Al4CO4 in Cmc21, (110) surface, 9.6 Å film by r²SCAN => γ_surf 2.64 J m-2
(11-20) ordered LaAgSi0.5Sn0.5 surface in No. 156, 4.6 Å thin film by PET-OMAD-S (machine-learned potential) => γ_surf 0.97 J m-2
(311) α-polonium surface, 6.0 Å thin film by HSE (remark: doubtful: it includes the strain energy of another functional's geometry) => γ_surf 0.17 J m-2
(11-20) Co1 Ni4 Pd2 surface in No. 160, 6.4 Å thin film by GGA-PBEsol => γ_surf 2.19 J m-2
(110) ordered PdIn0.75Al0.25 surface in No. 123, 6.6 Å thin film by SevenNet-0 (machine-learned potential) => γ_surf 0.70 J m-2
(110) Ni4 Zn1 surface in No. 87, 3.9 Å thin film by r²SCAN => γ_surf 2.61 J m-2
YbPtGe in Pnma, (001) surface, 7.4 Å film by TM (remark: doubtful: it includes the strain energy of another functional's geometry) => γ_surf 1.64 J m-2
(010) Ir2 Rh3 surface in No. 11, 3.8 Å thin film by TM (remark: doubtful: it includes the strain energy of another functional's geometry) => γ_surf 3.25 J m-2
(11-20) Rb2 S4 Sc1 Y1 surface in No. 164, 5.9 Å thin film by r2SCAN+D3(BJ)-ATM => γ_surf 0.78 J m-2
(10-10) As1 Cr1 Pd1 surface in No. 189, 5.6 Å thin film by r²SCAN => γ_surf 1.05 J m-2
(11-20) As2 Cr1 Sc1 surface in No. 166, 7.5 Å thin film by r²SCAN => γ_surf 1.35 J m-2
(101) Ta4 W5 surface in No. 139, 9.1 Å thin film by HSE (remark: doubtful: it includes the strain energy of another functional's geometry) => γ_surf 3.61 J m-2